Computed values

With DFT-HSE06, we obtain for a zirconium vacancy in HfZrO$_{4}$ (No. 7) (net spin 1 μB at charge -1 and 0 μB at charge -2) a mass-weighted atomic displacement between the relaxed -1 and -2 charge states of 2.80 amu^½ Å and a maximum atomic displacement between charge states -1 and -2 of 0.26 angstrom. With transition-state theory on optB88-vdW//r2SCAN+rVV10, we obtain for the reaction SiH2(NEt2)2 → SiH(NEt2)2* + H* (SiH2(NEt2)2 = bis(diethylamino)silane) at a full inhibitor layer of (dimethylamino)trimethylsilane (bound by SiMe3(NMe2) → SiC5H14N* + ½ H2; 1.9 per nm²), less one molecule per cell, on Ru(0001) (clean surface) (1.57 nm² cell, gas at 10 Pa) (remark: not checked against measurements; assumes that the H is carried off; the inhibitors move aside, over an unknown barrier; with estimated vibrations) a log10(r$_{net}$ / s⁻¹) per site at 150 °C, competing reactions neglected of 4.3, a log10(r$_{net}$ / s⁻¹) per site at 250 °C, competing reactions neglected of 4.2 and a log10(r$_{net}$ / s⁻¹) per site at 350 °C, competing reactions neglected of 4.2. Calculations on a Cl atom (bonded to Si of the surface) of reacted BCl3 (split into CH3BCl2 (with CH3 from the slab, with no bond to the surface) and Cl (on Si)) on silylated SiO$_{2}$ (α-cristobalite, (101) face) with 2.4 –OSi(CH₃)₃ and 2.4 residual OH per nm² (coverage 0.61 per nm²) with PBEsol ΔSCF on r2SCAN+rVV10 geometries (remark: not checked against measurements; one of several forms of this termination; other products may be lower) yield a ΔBE(Cl 2p3/2) vs. Cl bonded to B in BCl$_{3}$(g) of -2.48 eV. With rev-vdW-DF2, we obtain for CH$_{3}$C(O)O adsorbed on the Mo(111) surface (remark: this method missed its lab check) a formation energy relative to CH$_{4}$(g), H$_{2}$O(g) and H$_{2}$(g) of -0.02 eV. With DFT-r2SCAN, we obtain for an yttrium vacancy in YSi (No. 63) a ΔV$_{rel}$, 96-site supercell of -2.9 Å3. Calculations on MeOH adsorbed on bare rutile SnO2(110) (coverage 0.78 per nm², intact) with HSE06-D3//r2SCAN+rVV10 (remark: depends on the slab's thickness) yield an E$_{slab}$+ads − E$_{slab}$ − E$_{ads}$,free of -1.81 eV. Calculations on a nitrogen substitutional on carbon neighboring a silicon vacancy in 4H-SiC (4H polytype, charge 0, spin 3/2, on the hexagonal site of C and the quasi-cubic site of Si, about Cs symmetry, nucleus: Si with 4 C at 1.85 to 1.89 Å, 1.85 Å from the atom with the most spin, mean of 4 alike) with PBEsol on HSE06 geometries (remark: a state with opposed spins is lower; not HSE06's ground state; the isotropic part lacks core polarization) yield a ²⁹Si isotropic hyperfine coupling constant of 8.09 MHz and a ²⁹Si anisotropic hyperfine parameter b (with A∥ = a + 2b) of 0.15 MHz. Calculations on monoclinic (P21/c) ZrO2 with Si on 6.25% of the cation sites (clamped to the polar phase's (111) plane at -2% biaxial strain, in its own lowest orientation, one quasi-random Zr30Si2O64 cell) with HSE06 on r2SCAN+rVV10 geometries (remark: not checked against measurements; the polar phase is strongly distorted; the monoclinic phase is strongly distorted) yield an offset of the highest occupied level from that of the polar Pca2_1 film, aligned at the anions of -0.17 eV and a CBM relative to the polar Pca21 film's CBM, anion-aligned of 0.05 eV. Calculations on the reaction Si-H* + Ru(EtCp)2 → Si-Ru(EtCp)* + EtCpH (Ru(EtCp)2 = bis(ethylcyclopentadienyl)ruthenium) at a full inhibitor layer of butylphosphonic acid (bound by BuPO3H2 + H* → PC4H10O3* + H2; 5.1 per nm²) on 2×1-reconstructed Si(100) with both atoms of each dimer terminated by one H apiece (1.18 nm² cell, gas at 10 Pa) with transition-state theory on optB88-vdW//r2SCAN+rVV10 (remark: not checked against measurements; a surface atom is drawn up, over an unknown barrier; from a constrained structure, not a true saddle; its electronic state is in doubt; other bonds change too; the final products' energy is unknown; with estimated vibrations) yield a log10(r$_{net}$ / s⁻¹) per site at 150 °C, competing reactions neglected of -63.4, a log10(r$_{net}$ / s⁻¹) per site at 250 °C, competing reactions neglected of -51.9 and a log10(r$_{net}$ / s⁻¹) per site at 350 °C, competing reactions neglected of -44.0. Calculations on O vacancy decorated with 2 H atoms near the amorphous Al$_{2}$O$_{3}$/amorphous InGa$_{3}$Zn$_{2}$O$_{8}$ interface (0.3 Å into the amorphous InGa3Zn2O8 from interface 1) with HISS (remark: one site in one model; includes a wider rearrangement of the stack; a lower structure may be missing; not checked against measurements) yield a total energy gain from adding 2 free H atoms, charge state +2 throughout of 4.62 eV. Calculations on the cleavage of the Si–O bond in Si(OH)$_{3}$-OH by aqueous H$_{2}$PO$_{4}$⁻ (3 further explicit waters, etchant at 1 mol/L, associative path) with r2SCAN-D4/SMD//B3LYP-D4 (remark: this method missed its lab check) yield a ΔG‡(25 °C, largest rise from reactants or any earlier minimum) of 50.2 kJ/mol and a log10 of the per-bond transition state theory rate in s⁻¹ at 25 °C in 1 M etchant of 4.0. Calculations on RP-structured Sr$_{3}$Ti$_{2}$O$_{7}$ ((001) film clamped to the lattice of SrMoO3, space group Fmm2, the ideal Ruddlesden-Popper cell's axes a ≤ b) with PBEsol on r2SCAN+rVV10 geometries (remark: not checked against measurements; functionals give different space groups) yield a site-averaged aa component of the O Born effective charge tensor of -2.93 e, an average Z*$_{bb}$(O) of -2.93 e and an average Born effective charge of O along the c axis of -2.85 e. With B3LYP-D4/C-PCM, we obtain for W–O bond cleavage in WO$_{2}$(OH)-OWO$_{2}$OH (a cluster model of WO$_{3}$) by H$_{2}$O$_{2}$ in aqueous solution with the reagent's O–O bond left intact (3 further explicit waters, etchant at 1 mol/L, a path on which the metal first binds the new group) (remark: this method missed its lab check; a lower path may exist; the metal has fewer neighbors than in many solids, so may react far more easily than its film; the metal may hold too few waters; ωB97M-V's barriers on metals are below measured ones; forms with a further bridge, which can be much lower, were left out) a Gibbs free energy rise ΔG (25 °C, between the two barrier-defining points of ωB97M-V) of 52.8 kJ/mol. Calculations on a Ga atom (with a share of the trapped electrons; neighbours O at 1.85, 1.86 and 1.93 Å; nearest metal In at 2.73 Å; 1.71 Å from the defect) at an O vacancy (charge 0; the missing O was bonded to 2 In and 1 Ga; nearest metals In at 1.4 Å, Ga at 1.7 Å, In at 2.2 Å, Ga at 3.7 Å and Ga at 3.7 Å) in InGaZnO$_{4}$ in the amorphous phase with DFT-r2SCAN (remark: not checked against measurements; a learned potential made the glass; with the core hole its sign may differ) yield an initial-state Ga 1s core-level shift (CLS) from the mean Ga binding energy in the defect-free film of 0.46 eV and an initial-state contribution to the Ga 1s binding energy shift, referenced to the same atom with no defect present of 0.49 eV. With HSE06 on r2SCAN geometries, we obtain for the coherent twin boundary on (111) in BAs (F-43m) (a rotation twin, under 2% tensile biaxial strain in the plane) a fault-induced potential step ΔV (electron potential energy), crossing towards the cation face of -0.038 eV. With r2SCAN+rVV10//rev-vdW-DF2, we obtain for the dissociation of adsorbed Si$_{2}$H$_{6}$ into adsorbed SiH$_{3}$SiH$_{2}$ and H on Cl-precovered Rh(111) (6.0 Cl atoms per nm²) (1.01 nm² cell) (remark: the same calculation in rev-vdW-DF2 missed its lab check on clean surfaces' barriers; it may split as it lands; the saddle has no imaginary mode on a rigid slab; the saddle is mainly another motion than the bond's breaking; the slab's lower magnetic state isn't used) an intrinsic activation energy of the surface step, from the adsorbed reactant of 0.01 eV. Calculations on a nitrogen substitutional on oxygen neighboring the hydrogen interstitial in monoclinic Ga$_{2}$O$_{3}$ (charge +1, spin 1/2, on the O site with 3 Ga at a mean 1.87 Å, about C1 symmetry, nucleus: Ga with 5 O at 1.95 to 2.11 Å and 1 N at 1.96 Å, 1.96 Å from the atom with the most spin) with DD-PBE0 on HSE06 geometries (remark: this charge is never the stable one; the sign means little, as η is near 1) yield a ⁶⁹Ga quadrupole coupling constant of -21.6 MHz. Calculations on the reaction C2H2* → 2 CH* on Ni/Si-terminated NiSi(111) with rev-vdW-DF2 (remark: this method missed its lab check) yield an intrinsic activation energy of the surface step, from the adsorbed reactant of 1.67 eV and an energy of the activated complex relative to the reactant in the gas phase of -1.14 eV. With PBE0-D3(BJ)//ωB97X-D3(BJ), we obtain for the gas-phase dissociative electron attachment e⁻ + ZrMeCl3 → ZrCl3⁻ + CH3 (remark: not checked against measurements; a ground state's spin is unsure) a thermochemical reaction threshold ΔE(0 K) of 1.66 eV. With ωB97M-V//ωB97X-D3(BJ), we obtain for the gas-phase ion-pair formation e⁻ + Ta(NtBu)(NH2) → Ta(NtBu)⁺ + NH2⁻ + e⁻ (remark: not checked against measurements; a ground state's spin is unsure; spin-contaminated) a thermochemical reaction threshold ΔE(0 K) of 10.29 eV. Calculations on gaseous WCl6 (10 Pa in 100 Pa of N2) with unimolecular rate theory on CCSD(T)//PBE0-D3(BJ) (remark: the same calculation in ωB97M-V missed its lab check on main-group rates; spin-orbit coupling is treated only roughly) yield a log10 of an upper bound on the total one-step unimolecular decomposition rate in s⁻¹ at 100 °C of -9.3, a log10 of an upper bound on the total one-step unimolecular decomposition rate in s⁻¹ at 200 °C of -3.7, a log10 of an upper bound on the total one-step unimolecular decomposition rate in s⁻¹ at 300 °C of -0.4, a log10 of an upper bound on the total one-step unimolecular decomposition rate in s⁻¹ at 400 °C of 1.6 and a T(k$_{tot}$,upper = 0.01 s⁻¹) for one-step unimolecular decomposition of 245 °C. Calculations on gaseous Zr(iPr)Cl3 (name: trichloro(isopropyl)zirconium) with ωB97M-V without VV10//ωB97X-D3(BJ) yield a permanent electric dipole moment of 2.02 D. With RPBE//r2SCAN+rVV10, we obtain for NH$_{2}$/NH-bearing a-Si$_{3}$N$_{4}$ in a rearranged geometry after 2.6 NH$_{2}$ → Cl substitutions per nm² (1.16 nm² cell) (remark: one patch of a glass that a learned potential made) a vacuum-level shift ΔE$_{vac}$ from the unmodified surface, with the slab-interior potential as reference of 0.88 eV. Calculations on Nb-N scission by HF at an oxidized Nb nitride surface (aqueous, cluster model NbO(OH)2-NHNbO(OH)2) (microsolvated by 3 extra waters, 1 mol/L etchant, metal binds the entering ligand first) with ωB97M-V/C-PCM//B3LYP-D4 (remark: this method missed its lab check; the metal has fewer neighbors than in many solids, so may react far more easily than its film; the metal may hold too few waters; ωB97M-V's barriers on metals are below measured ones; forms with a further bridge, which can be much lower, were left out) yield a ΔG‡(25 °C, largest rise from reactants or any earlier minimum) of 49.4 kJ/mol and a log10 of the per-bond transition state theory rate in s⁻¹ at 25 °C in 1 M etchant of 4.1. With RPBE//r2SCAN+rVV10, we obtain for the removal of one surface atom as AlBr3(g) on AlN (0001) face bearing NH$_{3}$ on one in four first-layer Al atoms and NH$_{2}$ on all the others, once Br has displaced 9.0 NH$_{2}$/nm² (1.00 nm² cell) (remark: not checked against measurements; a rebuilt layer, which a real surface needn't reach; an upper bound; the polar slab has an unscreened field) a minimum removal energy over the sites sampled, any ligands coming from the surface of -0.08 eV. With HSE06 on r2SCAN+rVV10 geometries, we obtain for a Pbcn ZrO$_{2}$ (100) slab in vacuum (6 cation layers) (indexed on a 5.0 × 5.6 × 5.2 Å cell, with 1 H2O taken up on each face per 29 Å² cell) (remark: the same calculation in r2SCAN+rVV10 missed its lab check; the Pbcn crystal isn't quite a minimum) an E$_{surf}$ (mean of both faces, relative to the crystal and free H2O at 0 K) of 0.9 J m⁻² and an energy of adsorption on the initially bare film, per H$_{2}$O (negative when energetically favoured) of -2.116 eV. Calculations on H interstitial in amorphous Ga-Zn-O (Ga:Zn = 1:1) (162-atom sample no. 8) with DD-PBE0 + transition-state theory with r2SCAN prefactors (remark: a learned potential made the glass; the activation energy is too high, to judge by measurements) yield a log10 of the defect diffusion coefficient in cm²/s at 100 °C, with the Fermi level at the CBM and trapping at charge -1 of -19.4, a log10 of the defect diffusion coefficient in cm²/s at 200 °C, with the Fermi level at the CBM and trapping at charge -1 of -15.5, a log10 of the defect diffusion coefficient in cm²/s at 300 °C, with the Fermi level at the CBM and trapping at charge -1 of -13.0 and a log10 of the defect diffusion coefficient in cm²/s at 400 °C, with the Fermi level at the CBM and trapping at charge -1 of -11.2. Calculations on Ru on Sc's site in ScAl7N8 (Cm) (an ordered alloy) with DD-RSH-CAM yield a maximum stable charge state of 3 e and a lower end of the stable charge-state range of -2 e. With PBE0-D3(BJ)//ωB97X-D3(BJ), we obtain for the gas-phase ion-pair formation e⁻ + Htfac → CF3C(OH)CHC(O)CH2⁺ (rearranged) + H⁻ + e⁻ (parent molecule: trifluoroacetylacetone (enol)) (remark: not checked against measurements) a thermochemical reaction threshold ΔE(0 K) of 11.57 eV. With ωB97M-V//r2SCAN+rVV10, we obtain for the reaction Mg(N2H4)* + N2H4(g) → Mg(N2H4)2* at a top Mg atom (originally bonded to 5 Cl) on (10$\bar{1}$4) MgCl$_{2}$ surface (1.56 nm² cell) (remark: not checked against measurements) a reaction energy of the ligand's uptake of -1.57 eV. Calculations on the reaction Hf(N(CH3)2)(NH)* → Hf(N(CH3)2)N* + H* on Hf/N-terminated HfN(100) with harmonic transition-state theory on rev-vdW-DF2 (remark: this method missed its lab check on barriers; the program warned about an electronic state; the barrier may be too low, as DFT didn't follow the whole path) yield a log10(k$_{f}$/s⁻¹) at 200 °C of 1.3, a log10(k$_{f}$/s⁻¹) at 300 °C of 3.3, a log10(k$_{f}$/s⁻¹) at 400 °C of 4.8 and a log10 k$_{b}$ (s⁻¹ per site, unit coverages) at 300 °C of 7.1. Calculations on the reaction C4H9S* → C4H8 + S* + H* at a full inhibitor layer of butanethiol (bound by BuSH + OH* → C4H9S* + H2O; 4.1 per nm²) on amorphous WO3 with 4.1 OH per nm² (a model of tungsten's native oxide) (1.46 nm² cell) with transition-state theory on r2SCAN+rVV10 (remark: this method missed its lab check on layers' densities and losses; one patch of a glass that a learned potential made) yield an Arrhenius activation energy for the forward reaction (250 °C) of 1.66 eV, a base-10 logarithm of the forward frequency factor in s⁻¹ at 250 °C of 12.7, a log10 k$_{fwd}$ (k$_{fwd}$ in s⁻¹) at 250 °C of -3.2, a log10 k$_{r}$ (reverse reaction, k$_{r}$ in s⁻¹) at 250 °C of 4.3, an E$_{a}$ for desorption of the gaseous product (Arrhenius, 250 °C) of 0.41 eV and a log10 of the frequency factor for desorption of the gaseous product in s⁻¹ at 250 °C of 16.8.